DFT results

formula	case	method	remark	result
reaction Zr(cyclo[CCHCHCHCH])(Cp)* → Zr(Cp)* + cyclo[CCHCHCHCH]* on Si-terminated ZrSi2(021) (axes c < a < b)	-	harmonic transition-state theory on optB88-vdW//rev-vdW-DF2	the same calculation in rev-vdW-DF2 missed its lab check on barriers	log10 of the rate constant of the forward reaction in s⁻¹ at 200 °C -5.8; log10 of the rate constant of the forward reaction in s⁻¹ at 300 °C -2.5; log10 of the rate constant of the forward reaction in s⁻¹ at 400 °C -0.1; 300 °C reverse rate constant per site at unit coverages, log10(k/s⁻¹) 1.7
Gd-doped polar orthorhombic Hf0.25Zr0.75O2 (Pca2₁) with Gd on 12.5% of cation sites and charge-compensating vacancies on 3.12% of O sites	stress-free, one quasi-random Zr21Hf7Gd4O62 cell	HSE06 on r2SCAN+rVV10 geometries	not checked against measurements; the polar phase is strongly distorted; a more distorted form of the stress-free polar phase is lower; 4f levels left out	computed energy gap (counting any defect levels) 5.19 eV